compound, symmetry, case, expt., theory, remark, result
La3ZnO, Imma, "neutral La-on-Zn antisite, 30-atom cell", -, r2SCAN, -, average outward movement of the atoms coordinating the defect site 0.032 angstrom; displacement d_max of the most displaced host atom 0.121 angstrom
tetragonal RaLi2SiS4, I-42m, "(100) surface plane, d_slab = 6.6 Å", -, PET-MAD-S 1.6 (machine-learned potential), -, surface energy γ 0.45 J/m^2
cubic GaPdY2, Fm-3m, -, -, MACE-MPA-0 (machine-learned potential), -, mean atomic volume 22.6 Å³ per atom
monoclinic ordered MgBr0.5I1.5, Pm, -, -, LDA, without LO-TO splitting, highest phonon wavenumber at q = 0 (without LO–TO splitting) 286 cm⁻¹
rhombohedral Mo2Ta5, R-3m, "(0001) surface plane, d_slab = 19.5 Å", -, r2SCAN+SOC, -, surface energy γ 3.50 J/m^2
tetragonal ordered Ta0.5Nb0.5Ru2Rh, P4/mmm, "W_Nb, sublattice concentration 1/4", -, SevenNet-0 (machine-learned potential), -, energy of substitution 0.49 eV
NbVCu2Ge4, P4mm, -, -, vdW-DF3-opt1, -, electronic density of states near the Fermi level (within about 0.4 eV) 0.330 states/eV per atom
tetragonal Pd2Ti, I4/mmm, "Cd_Ti, dopant: Cd, 20%", -, HSE06, -, electronic density of states near the Fermi level (within about 0.4 eV) 0.495 states/eV per atom
chalcopyrite InAgSe2, I-42d, "Ir_In, sublattice concentration 1/10", -, PET-OMat-S (machine-learned potential), -, energy of substitution 2.91 eV
trigonal NiCo2PdGe2, P3m1, "(11-20) surface plane, d_slab = 4.0 Å", -, PBEsol, -, total magnetic moment per atom 0.53 μB/atom
trigonal Pt2RuSc3, P-3m1, "(10-10) surface plane, d_slab = 3.9 Å", -, r2SCAN, -, electronic density of states near the Fermi level (within about 0.2 eV) 0.581 states/eV per atom
4H-Ag, P63/mmc, "(10-11) surface, 6.6 Å film", Ag (Fm-3m): mean surface energy = 1.14 J/m², MS-PBEl, doubtful: it includes the strain energy of another functional's geometry, surface energy γ 0.89 J/m^2
orthorhombic ordered Hf5Mo0.5W0.5Cu2, Cmmm, -, -, MACE-MPA-0 (machine-learned potential), doubtful: it relaxed to a cell whose proportions differ from the given one's by over 8%, Hill shear modulus 24.75 GPa; Hill-averaged Young's modulus 68.36 GPa; frequency of the highest optical mode at Γ in the computed cell 125.5 cm⁻¹; ΔE_mix vs. I4/mmm Hf5MoCu2 and I4/mmm Hf5WCu2 -0.007 meV/atom; Poisson's ratio (Voigt–Reuss–Hill average) 0.381; polycrystalline P-wave velocity 3.166 km s⁻¹
orthorhombic Hg2CdSTe2, Cmc2_1, "(010) surface plane, d_slab = 7.7 Å", -, HSE06, -, average nearest-neighbor distance 2.600 angstrom; film thickness measured between the outermost atomic centers 5.810 angstrom; shortest interatomic distance 2.435 angstrom
rhombohedral Zn2HgS2Se, R3m, "(11-20) surface plane, d_slab = 3.9 Å", -, HSE06, -, calculated VBM–CBM gap 3.24 eV
MnP-type PtSi, -, -, -, SCAN+rVV10, -, electronic density of states near the Fermi level (within about 0.4 eV) 0.219 states/eV per atom
tetragonal NbFr2SeBr5, I4mm, "(100) surface plane, d_slab = 15.1 Å", -, r2SCAN, -, E_vac − E_VBM 6.30 eV
CsKAs3, Fmmm, -, -, HSE06, -, formation enthalpy -0.48 eV atom⁻¹
tetragonal Pd8Rh, I4/mmm, "Rh_Pd (q = 0) (next to 10 Pd and 2 Rh), supercell size: 27 atoms", -, HSEsol, -, electronic density of states near the Fermi level (within about 0.4 eV) 1.288 states/eV per atom
cubic TiMg6O8, Fm-3m, "Ga_Mg, sublattice concentration 1/24", -, HISS, -, calculated largest eigenvalue gap in the neighborhood of the Fermi level 4.729 eV; calculated E_gap (HOMO-LUMO) 0.058 eV; total spin magnetic moment of the cell 1 Bohr magnetons; maximum site-projected spin moment 0.375 Bohr magnetons
orthorhombic PdYMg2, Cmcm, "Au_Pd, sublattice concentration 1/6", -, AM05, doubtful: it includes the strain energy of another functional's geometry, energy of substitution -0.02 eV
rhombohedral MnK2GeF6, R-3, "(10-10) surface plane, d_slab = 3.5 Å", -, PBEsol+DMFT, -, highest long-lived on-site d-electron moment in the paramagnetic (PM) phase 4.874 Bohr magnetons; largest equal-time local magnetic moment of any d shell 4.887 Bohr magnetons
Al4HfZr2C6, R-3m, -, -, HSE06, -, calculated VBM–CBM gap 0.00 eV
orthorhombic NbTe3, Cmcm, "2D sheet, 2 layers thick", -, HSE06+D3(BJ), doubtful, work function Φ 5.03 eV